First-principles data

BaPbRuSnO6 (I-4) by MACE-MPA-0 (machine-learned potential) => formation enthalpy -1.66 eV/atom